[HSE06 on r²SCAN geometries] amorphous form of InGaZnO4, O atom (bonded to 2 Ga and 1 Zn; 2.94 Å from the defect) at an O vacancy (charge +2; the missing O was bonded to 2 In and 1 Ga; nearest metals In at 2.3 Å, In at 2.5 Å, Ga at 3.0 Å, In at 3.2 Å and Ga at 3.4 Å) (remark: such values missed their lab check; a learned potential made the glass): NQCC C_Q for ¹⁷O = 4.58 MHz
[HSE06] zinc-blende Si0.5Ge0.5 (space group F-43m), iron at an interstitial site (Fe_i), an ordered alloy, charge +1, spin 3/2, about C3v symmetry, nucleus: Ge with 4 Si at 2.38 to 2.40 Å, 4.89 Å from the atom with the most spin (remark: the isotropic part lacks core polarization): smallest-magnitude principal value of the ⁷³Ge hyperfine tensor = -1.93 MHz, ⁷³Ge A-tensor principal component (second largest in magnitude) = -1.93 MHz, principal ⁷³Ge HFCC of greatest magnitude = -3.35 MHz
[scalar-relativistic Hartree-Fock] neutral Mn atom interacting with a neutral I atom in vacuum, lowest state found, E(AB) − E(A) − E(B) (remark: not checked against measurements): interaction energy at a separation of 2.2 Å = -0.754 eV
[ωB97M-V//r²SCAN+rVV10] ScF3(100) at its fivefold site, reaction Sc* + 3 F* + 2 HNMe2(g) → Sc vacancy + ScF(NMe2)2(g) + 2 HF(g) at a top Sc atom (originally bonded to 5 F), 1.62 nm² cell (remark: r2SCAN+rVV10 missed its lab check on which materials etch; the vacancy's form may be peculiar to r2SCAN+rVV10): overall reaction energy per atom removed = 8.10 eV
[r2SCAN] C (space group Fd-3m), ruthenium on a lattice site (Ru_C): nearest-neighbour distance dNN of Ru (neighbour: C), charge +1 = 1.81 Å, Ru dopant offset from the lattice site at q = +1 = 0.03 Å
[ωB97M-V/SMD//B3LYP-D4] attack of two HF molecules in water that cleaves the Si–O bond of Si(OSiH3)2F-OSiH3 (a molecular model of SiO2), 1 M pre-complexed etchant, +3 explicit H2O, associative route (remark: this method missed its lab check): gas-phase electronic component of the free-energy barrier at 25 °C = 2.6 kJ mol⁻¹, continuum solvation correction ΔΔG_solv to the free-energy barrier at 25 °C = -22.7 kJ mol⁻¹, ZPE contribution to ΔG‡ at 25 °C = 13.5 kJ mol⁻¹, thermal enthalpy part of the Gibbs energy barrier at 25 °C = -3.9 kJ mol⁻¹, entropic component of the activation free energy (−TΔS, 25 °C) = 68.2 kJ mol⁻¹
[LDA] Ce-alloyed polar Pca2₁ Hf0.5Zr0.5O2 with Ce on 6.25% of cation sites, (001) layer biaxially strained by +3%, one Hf15Zr15Ce2O64 quasirandom cell, no configurational averaging (remark: not checked against measurements): tr(ε^S)/3 (static, relative) = 27.7, static dielectric constant normal to the film at fixed strain = 27.6, mean electronic dielectric constant = 5.51, static dielectric tensor component ε11 at fixed strain, with 1 along the long axis a = 23.2, static dielectric constant along b at fixed strain = 32.3, low-frequency dielectric constant along [001], the polar axis, at constant strain = 27.6
[r²SCAN+rVV10 with HSE06 band edges] cristobalite-like GeSe2 (space group I-42d), substitutional lanthanum impurity at the germanium site (La_Ge), μi = μi(pure element) for every species (remark: not converged with the cell's size; not checked against measurements): formation energy with the Fermi level at midgap = -2.77 eV, stable charge state q at midgap EF = -1 e
[RPBE//r²SCAN+rVV10] amorphous Si2N2O with 1.7 × 10¹⁴ NH2/cm², 3.4 × 10¹⁴ OH/cm² and 3.4 × 10¹⁴ NH/cm², etch step (*NH)2(*O)Si(OH) + HCl(g) → (*NH)(*O)SiCl(OH) + *NH2 (HCl breaking the Si-N back bond), attack on the 1.73 Å bond of the Si with pre-reaction bonds to O (1.62, 1.66 Å) and N (1.70, 1.73 Å), in a cell of 1.18 nm² (remark: r2SCAN+rVV10 missed its lab check on barriers; a higher saddle may lie on the way; its edge-sharing tetrahedra may be unusually reactive; one patch of a glass that a learned potential made; one site of one small amorphous model; the saddle covers only a later part of the step; the saddle covers only part of the step; the surface is metastable, as it has a lower form): reverse barrier = 0.40 eV
[HISS] monoclinic HfO2 (space group P21/c), Te on O's site, on the O site with 4 Hf neighbours at a mean 2.20 Å, net spin 1 μB at charge +3 and 0 μB at charge +2, in a metastable form at charge +2 (remark: it has rearranged away from the named sites; one charge is never the lowest (negative U)): mass-weighted structural difference ΔQ = (Σ mi ΔR_i²)^½ between charge states +3 and +2 = 3.53 amu^½ Å, maximum displacement of any atom between the q = +3 and q = +2 geometries = 0.26 Å
[ωB97X-D3(BJ)] transition state of the gas-phase abstraction reaction between SiH2Cl2 and CH3 to give SiH2Cl and CH3Cl, doublet pathway: imag. freq. (abs. value) = 442 cm^-1, net Hirshfeld charge on the first reactant moiety = -0.07 e, net unpaired spin population on the atoms from the first reactant = 0.67
[ωB97M-V//ωB97X-D3(BJ)] gas-phase dissociative ionization e⁻ + InH2(tBu) → InH(tBu)⁺ + H + 2 e⁻ (remark: not checked against measurements): thermodynamic threshold (T = 0 K) = 8.98 eV